{"compound": "hydroxylated monoclinic HfO2(-111), with 2.3 terminal OH, 2.3 bridging OH and 2.3 H2O per nm²", "system": "one impact of a neutral 50 eV Ar atom, projectile launched perpendicular to the surface, aimed to miss hydrogen at height 0.2 Å by 1.16 Å and oxygen at depth 0.3 Å by 1.18 Å, 0 K substrate, negative depths lie above the highest host atom", "method": "r²SCAN molecular dynamics", "remark": "the total energy wasn't well conserved; one trajectory, not a mean", "slab kinetic energy at 176.5 fs [eV]": 19.93, "slab kinetic energy at 216.6 fs [eV]": 17.78, "slab kinetic energy at 298.3 fs [eV]": 15.80}
{"compound": "dissociation of adsorbed AlHI into AlI* and H* on Al-terminated Ni₂Al₃(101̄1)", "method": "harmonic transition-state theory on rev-vdW-DF2", "remark": "this method missed its lab check on barriers", "log10 kf(200 °C) in s⁻¹": 9.8, "log10 kf(300 °C) in s⁻¹": 10.3, "log10 kf(400 °C) in s⁻¹": 10.7, "lg(k_rev/s⁻¹) at 300 °C, site-normalised, unit coverages": 8.3}
{"compound": "Bi1 Sb1 Te3", "space_group": "#10", "system": "silicon-on-bismuth substitution (Si_Bi), ordered alloy", "method": "DD-RSH-CAM", "nearest-neighbour Si–Te distance, charge state -1 [Å]": 2.76, "displacement of Si from the lattice site in charge state -1 [Å]": 0.02}
{"compound": "α-cristobalite SiO2(101) with 4.9 F per nm², then modified (added HF: 1.2 per nm²)", "system": "recoil ejection of H2O from the surface, kick along the outward normal to the group H2O as a whole, which has no covalent bonds to the surface and whose O lies 0.46 Å below the highest atom, 1.63 nm² cell at 0 K, one trajectory after a recoil of 0.2623 eV", "method": "r²SCAN molecular dynamics", "remark": "may be off, as the trajectory didn't conserve energy well", "ΔPE at 31.3 fs [eV]": 0.03, "ΔPE at 62.8 fs [eV]": 0.05, "ΔPE at 97.3 fs [eV]": 0.05, "ΔPE at 133.3 fs [eV]": 0.06, "ΔPE at 169.3 fs [eV]": 0.06}
{"compound": "aqueous conversion of [Ni(NH2OH)(OH)(H2O)4]⁺ (octahedral, triplet, ligand bound by 1 amine N, protonated at O on N) to [Ni(NH2OH)(OH)(H2O)4]⁺ (octahedral, triplet, ligand bound by 1 O on N, protonated at amine N)", "system": "ligand, in any protonation state: hydroxylamine", "method": "LC-ωPBE-D3(BJ)/SMD//B3LYP-D4 with no outer waters", "remark": "not checked against measurements", "standard Gibbs free energy change at 25 °C [kJ mol⁻¹]": 24.4}
{"compound": "the reaction cyclo[CCCHCHCCHCHCH]* → CHCHCCCHCHCCH* on Rh(100)", "method": "harmonic transition-state theory on rev-vdW-DF2", "remark": "this method missed its lab check on barriers", "log10 kf(200 °C) in s⁻¹": 5.2, "log10 kf(300 °C) in s⁻¹": 6.7, "log10 kf(400 °C) in s⁻¹": 7.8, "log10(k_rev/s⁻¹) at 300 °C": -4.2}
{"compound": "shorted MIM capacitor with a wurtzite Al₀.₆₇Sc₀.₃₃N(0001) dielectric and W(110) electrodes", "system": "8 cation planes thick, ordered alloy with zigzag chains of the rarer cation, bcc W strained to fit the film, abrupt single-domain model, with 2/3 N added for each outermost cation at its top interface, polarized toward the top interface, at the interface that the polarization points toward", "method": "r²SCAN+rVV10", "remark": "not checked against measurements", "interfacial N–W contact density (N in the film, W in the electrode) [per nm²]": 21.7, "minimum N(film)–W(electrode) interatomic distance d_min [Å]": 2.03, "avg. contact length, film N to electrode W [Å]": 2.08, "interfacial Sc–W contact density (Sc in the film, W in the electrode) [per nm²]": 12.1, "minimum Sc(film)–W(electrode) interatomic distance d_min [Å]": 3.16, "avg. contact length, film Sc to electrode W [Å]": 3.42}
{"compound": "centrosymmetric orthorhombic (Pbcn) Hf₀.₅Zr₀.₅O₂ with Ge dopants on 3.12% and Ti dopants on 3.12% of the metal sites", "system": "unstressed, disorder represented by a single Hf₁₅Zr₁₅GeTiO₆₄ quasirandom cell", "method": "r²SCAN", "remark": "not checked against measurements", "shortest lattice parameter of the pseudocubic cell [Å]": 4.924, "intermediate-length cell edge in the pseudocubic setting [Å]": 5.196, "long-axis lattice parameter of the pseudocubic cell [Å]": 5.695}
{"compound": "reaction Ru(EtCp)2* → Ru(cyclo[C(CHCH3)CHCHCHCH])(EtCp)* + H* on Al-terminated RuAl(100) precovered with 2.5 CH3 per nm²", "system": "supercell area of 1.61 nm²", "method": "harmonic transition-state theory on RPBE//rev-vdW-DF2", "remark": "any barrier to entering the layer is left out; may be too fast, as any rise to the separated fragments isn't counted", "log10 γ (reaction probability per gas-phase collision with the surface, no blocking by the layer, 300 °C)": -21.3}
{"compound": "baddeleyite (zirconium(IV) oxide)", "system": "copper-on-zirconium substitution (Cu_Zr), net magnetization 1 μB (q = -2), 0 μB (q = -3)", "method": "HISS", "remark": "such barriers missed their lab check, and real ones can be far lower", "classical electron capture barrier at charge -2 from the configuration coordinate diagram [eV]": 0.01, "Marcus barrier for electron capture in charge state -2 [eV]": 0.01}
{"compound": "Ir(CH₂CHCH₂)(CO)₃* → Ir(CO)₃* + CH₂CHCH₂* on NH-precovered Ir(111) (5.6 NH/nm²)", "system": "supercell area of 1.61 nm²", "method": "r²SCAN+rVV10//rev-vdW-DF2", "remark": "the same calculation in rev-vdW-DF2 missed its lab check on clean surfaces' barriers; the layer has a lower arrangement that the search missed; the barrier may be far too high, as the path may not begin at the reactant's lowest pose; the layer rearranges into a higher form than its reference, and a lower one may exist; the search may have missed a lower arrangement of the layer; the barrier may be far too high, as the top wasn't joined to the reactant; no saddle, as the path falls straight to the products", "E_max(proposed path) − E(gas-phase reactant) [eV]": -2.52}
{"compound": "reaction SiH2I2* → SiH2I* + I* on Si-terminated tetragonal MoSi2(112) precovered with 3.6 (Cp) per nm²", "system": "supercell area of 1.65 nm²", "method": "RPBE//rev-vdW-DF2", "remark": "the layer rearranges into a higher form than its reference, and a lower one may exist; the search may have missed a lower arrangement of the layer; the clean surface's cell may differ in width", "change in apparent activation energy relative to the clean surface, both measured from the gas phase [eV]": 1.88}
{"compound": "acac* + HCOOH* → Hacac* + HCOO* on Cu(111)", "system": "Hacac: acetylacetone (enol), acac: acetylacetonate", "method": "optB88-vdW//rev-vdW-DF2", "remark": "the same calculation in rev-vdW-DF2 missed its lab check; no saddle, as the path falls straight to the products", "proposed-path barrier height with the reactants adsorbed far apart as the zero of energy [eV]": 0.04}
{"compound": "wurtzite AlN", "space_group": "P63mc", "system": "Mo on Al's site, charge -1, spin 2, about C1 symmetry, nucleus: Al with 4 N at 1.86 to 1.91 Å, 3.17 Å from the atom with the most spin", "method": "DD-PBE0 on HSE06 geometries", "net spin within the atom's Voronoi cell [electrons]": 0.019}
{"compound": "hydroxyl-covered (0001) facet of hexagonal-phase La₂O₃ (10.0 OH/nm²)", "system": "gain peak (mostly the O-H stretch of weakly hydrogen-bonded OH bonded to three La; the 2nd highest in wavenumber of 3 such) in the infrared difference spectrum (after less before, reacting groups only, field normal to the surface, 20 cm-1 line width) of the step O-H* + HfCl4 → O-HfCl3* + HCl, 1.2 nm² surface cell", "method": "r²SCAN+rVV10", "remark": "not checked against measurements; one of several forms of this termination; the product may have lower forms", "ΔIIR gained per cell (equal-height single line) [km/mol]": 34}
{"compound": "Mo_Si substitutional defect at the (101) twin boundary of MnP-type NiSi", "system": "1.98 solute atoms/nm²", "method": "r²SCAN", "remark": "a lower structure may exist", "smallest distance between an molybdenum atom and any nickel atom [Å]": 2.40, "smallest distance between an molybdenum atom and any silicon atom [Å]": 2.81, "Bader charge on the molybdenum solute [e]": 0.83, "change in grain boundary normal expansion with respect to the clean boundary [Å]": 0.03}